Task: estimate the DFT (r2SCAN) result for AcCo₂Si₂(011) surface (P2₁/c) (without spin polarization).
Answer: E_vac − EF 2.59 eV